Calculated properties

Q: What does r2SCAN+rVV10 give for BiSr6Sb2P in P21/c, #14?
A: The average net Bader charge per Sr atom is 1.39 e, the average net Bader charge per Bi atom is -2.03 e, the average net Bader charge per Sb atom is -2.10 e and the average net Bader charge per P atom is -2.13 e.

Q: What does r2SCAN meta-GGA give for Sr2Pd4AuGe3 in P-4m2?
A: The average net Bader charge per Sr atom is 1.44 e, the average net Bader charge per Pd atom is -0.59 e, the average net Bader charge per Au atom is -0.55 e and the average net Bader charge per Ge atom is 0.02 e.

Q: What does r2SCAN meta-GGA give for W2C in Pbcn, #60?
A: The average net Bader charge per W atom is 0.88 e and the average net Bader charge per C atom is -1.76 e.

Q: What does r2SCAN+rVV10 give for TiSbS4 in P2/m, #10?
A: The average net Bader charge per Ti atom is 1.86 e, the average net Bader charge per Sb atom is 1.55 e and the average net Bader charge per S atom is -0.85 e.

Task: estimate the r2SCAN meta-GGA result for BaPtS3 in P63/mmc.
Answer: average net Bader charge per Ba atom 1.57 e, average net Bader charge per Pt atom 0.53 e and average net Bader charge per S atom -0.70 e

Task: estimate the r2SCAN meta-GGA result for Ti5Te in P-62m, #189.
Answer: average net Bader charge per Ti atom 0.32 e and average net Bader charge per Te atom -1.59 e

Task: estimate the r2SCAN meta-GGA result for GaAu2RhBa8 in Cmmm, #65.
Answer: average net Bader charge per Ba atom 0.92 e, average net Bader charge per Rh atom -2.00 e, average net Bader charge per Au atom -1.67 e and average net Bader charge per Ga atom -1.99 e

Task: estimate the r2SCAN meta-GGA result for Hf2Mg3 in R-3m, #166.
Answer: average net Bader charge per Mg atom 0.37 e and average net Bader charge per Hf atom -0.55 e

Q: What does r2SCAN meta-GGA give for Bi2ZnTi8 in C2/m, #12?
A: The average net Bader charge per Ti atom is 0.52 e, the average net Bader charge per Zn atom is -1.35 e and the average net Bader charge per Bi atom is -1.42 e.

Q: What does r2SCAN meta-GGA give for Zn3La2Ge in Pmm2, #25?
A: The average net Bader charge per La atom is 1.45 e, the average net Bader charge per Zn atom is -0.55 e and the average net Bader charge per Ge atom is -1.24 e.

Task: estimate the r2SCAN meta-GGA result for LuPd2Ge in Pnma.
Answer: average net Bader charge per Lu atom 1.73 e, average net Bader charge per Pd atom -0.79 e and average net Bader charge per Ge atom -0.15 e

Task: estimate the r2SCAN meta-GGA result for RhNiNb6 in Pm-3, #200.
Answer: average net Bader charge per Nb atom 0.50 e, average net Bader charge per Ni atom -1.18 e and average net Bader charge per Rh atom -1.81 e

Q: What does r2SCAN meta-GGA give for NaTa2Si2O12P in Cc, #9?
A: The average net Bader charge per Na atom is 0.91 e, the average net Bader charge per Ta atom is 3.16 e, the average net Bader charge per Si atom is 3.34 e, the average net Bader charge per P atom is 3.92 e and the average net Bader charge per O atom is -1.49 e.

Task: estimate the r2SCAN+rVV10 result for C2H12Br4HgN6 in C2/c.
Answer: average net Bader charge per Hg atom 0.68 e, average net Bader charge per C atom 1.86 e, average net Bader charge per N atom -1.31 e, average net Bader charge per H atom 0.47 e and average net Bader charge per Br atom -0.56 e

Task: estimate the r2SCAN meta-GGA result for Zr2B3 in Cmcm, #63.
Answer: average net Bader charge per Zr atom 1.45 e and average net Bader charge per B atom -0.97 e

Task: estimate the r2SCAN meta-GGA result for Nb5LaBa2O15 in P4/mbm, #127.
Answer: average net Bader charge per Ba atom 1.65 e, average net Bader charge per La atom 2.17 e, average net Bader charge per Nb atom 2.76 e and average net Bader charge per O atom -1.29 e

Task: estimate the r2SCAN meta-GGA result for Al8Ni4Zr in I4/mmm, #139.
Answer: average net Bader charge per Zr atom 1.34 e, average net Bader charge per Ni atom -2.46 e and average net Bader charge per Al atom 1.06 e

Task: estimate the r2SCAN meta-GGA result for Co3Zr2Ge in R-3m, #166.
Answer: average net Bader charge per Zr atom 1.40 e, average net Bader charge per Co atom -0.74 e and average net Bader charge per Ge atom -0.60 e

Q: What does r2SCAN meta-GGA give for Sr2P2O7 in Pnma?
A: The average net Bader charge per Sr atom is 1.70 e, the average net Bader charge per P atom is 3.87 e and the average net Bader charge per O atom is -1.59 e.

Q: What does r2SCAN meta-GGA give for AlGaMg2 in P21/m, #11?
A: The average net Bader charge per Mg atom is 1.50 e, the average net Bader charge per Ga atom is -2.47 e and the average net Bader charge per Al atom is -0.53 e.

Q: What does r2SCAN+U give for UGaTlBr6 in P-31c, #163?
A: The average net Bader charge per Tl atom is 0.75 e, the average net Bader charge per Ga atom is 0.70 e, the average net Bader charge per U atom is 2.25 e and the average net Bader charge per Br atom is -0.62 e.

Task: estimate the r2SCAN meta-GGA result for BiAgCs4 in C2/c, #15.
Answer: average net Bader charge per Cs atom 0.64 e, average net Bader charge per Ag atom -0.74 e and average net Bader charge per Bi atom -1.83 e

Task: estimate the r2SCAN meta-GGA result for YPd3Cu2 in P6/mmm.
Answer: average net Bader charge per Y atom 1.87 e, average net Bader charge per Pd atom -0.58 e and average net Bader charge per Cu atom -0.06 e

Q: What does r2SCAN meta-GGA give for LaPdAl in Pbcm?
A: The average net Bader charge per La atom is 1.28 e, the average net Bader charge per Pd atom is -1.84 e and the average net Bader charge per Al atom is 0.56 e.

Task: estimate the r2SCAN+U+rVV10 result for Cu3Te2O6Br2 in C2/m, #12.
Answer: average net Bader charge per Cu atom 1.21 e, average net Bader charge per Te atom 2.28 e, average net Bader charge per Br atom -0.58 e and average net Bader charge per O atom -1.17 e

Task: estimate the r2SCAN+rVV10 result for (NH4)4P4S8·2H2O in Pbam, #55.
Answer: average net Bader charge per N atom -1.17 e, average net Bader charge per H atom 0.51 e, average net Bader charge per P atom 1.17 e, average net Bader charge per O atom -1.23 e and average net Bader charge per S atom -0.97 e

Task: estimate the r2SCAN+rVV10 result for IrBa3 in Cmmm, #65.
Answer: average net Bader charge per Ba atom 0.67 e and average net Bader charge per Ir atom -2.02 e

Q: What does r2SCAN+rVV10 give for LiAuI6 in P-1?
A: The average net Bader charge per Li atom is 0.91 e, the average net Bader charge per Au atom is 0.13 e and the average net Bader charge per I atom is -0.17 e.

Task: estimate the r2SCAN meta-GGA result for PdNiV2 in P4/mmm, #123.
Answer: average net Bader charge per V atom 0.89 e, average net Bader charge per Ni atom -0.88 e and average net Bader charge per Pd atom -0.90 e

Task: estimate the r2SCAN meta-GGA result for ThMo6S8 in R-3.
Answer: average net Bader charge per Th atom 2.38 e, average net Bader charge per Mo atom 0.95 e and average net Bader charge per S atom -1.01 e

Task: estimate the r2SCAN meta-GGA result for Al2SrGe2 in Pnma, #62.
Answer: average net Bader charge per Sr atom 1.43 e, average net Bader charge per Al atom 1.70 e and average net Bader charge per Ge atom -2.42 e

Q: What does r2SCAN meta-GGA give for AlMg15 in P-6m2, #187?
A: The average net Bader charge per Al atom is -3.90 e.